| Crystal | Symmetry | System | Theory | Remark | Result | experimental value |
|---|---|---|---|---|---|---|
| WMoSi4 | P4/mmm | (110) surface, 9.0 Å film | PBE | - | D(E) averaged from about 0.2 eV below to about 0.2 eV above EF 0.454 states/eV per atom | - |
| orthorhombic Ge₅Si₉ | Imm2 | - | PBEsol | - | formation enthalpy 0.0 eV per atom | - |
| monoclinic AlBN₂(0 1 0) slab | Cm | 4.0 Å film | r2SCAN | - | surface energy γ 2.8 J m⁻² | - |
| tetragonal CuGa₅Se₈ | P4̄2m | - | PBEsol | - | length of lattice vector a 5.445 Å; lattice constant c 11.06 Å | - |
| ZnO | F-43m | (110) surface, 9.8 Å film | PBE+D4 | - | computed band gap 1.2 eV | bulk ZnO (zinc blende, F-43m): band gap = 3.27 eV |
| monoclinic BiSbNb₂Cl₁₆ | C2 | - | PBE+D3(BJ) | - | mean Bi–neighbor distance (6 nearest neighbors) 2.768 Å; mean Sb–neighbor distance (6 nearest neighbors) 2.707 Å | - |
| trigonal Hf₂SSe₂Te | P3m1 | - | vdW-DF2 | doubtful | D(E) averaged from about 0.4 eV below to about 0.4 eV above EF 0.143 states/eV per atom | - |
| tetragonal ordered Sc₀.₈In₀.₂N | I4/m | - | PET-OMat-S (machine-learned potential) | without LO-TO splitting | highest optical phonon frequency at Γ 537 1/cm | - |
| trigonal CaCd₂As₂ | P3̄m1 | Cdᵢ[0] defect, 30-atom cell, from the pure elements | PET-OMat-S (machine-learned potential) | - | ΔEf 2.1 eV | - |
| orthorhombic Ti₂CuAl | Pmmm | Al(Cu)[0] defect, 32-atom cell | PBEsol | - | D(E) averaged from about 0.4 eV below to about 0.4 eV above EF 0.905 states/eV per atom | - |
| 2H-SiC(101̄0) slab | - | 10.7 Å film, hydrogen-capped | PBE | - | ionization potential (IP) 4.9 eV | - |
| rock-salt InN | Fm-3m | (001) surface, 9.3 Å film | PBEsol | - | surface energy γ 0.9 J m⁻² | - |
| hexagonal ScIrAs | P6̄2m | - | r2SCAN+rVV10 | - | D(E) averaged from about 0.4 eV below to about 0.4 eV above EF 0.461 states/eV per atom | - |
| Fe | - | (111) film, about 7 Å thick, with Ni for the outermost Fe | LDA (VWN) | - | total magnetic moment per atom 2.0 μ_B/atom | - |
| rhombohedral PbCdTe₂ | R3m | - | PBE+D3(BJ) | - | formation enthalpy -0.1 eV per atom | - |
| wulfenite (PbMoO4) | I41/a | (001) surface, 9.0 Å film | PBEsol | - | surface energy γ 0.3 J m⁻² | - |